Computed values

AlCr<sub>2</sub>C MAX phase in P6<sub>3</sub>/mmc by DFT-r2SCAN → rms displacement at 298 K (Cr, c) 0.055 Å, rms displacement at 298 K (Cr, perpendicular to c) 0.054 Å, rms displacement at 298 K (Al, c) 0.063 Å, rms displacement at 298 K (Al, perpendicular to c) 0.073 Å, rms displacement at 298 K (C, c) 0.067 Å, rms displacement at 298 K (C, perpendicular to c) 0.059 Å
Nd<sub>2</sub>O<sub>2</sub>CN<sub>2</sub> in P-3m1 by DFT-r2SCAN → volume 16 Å³ per atom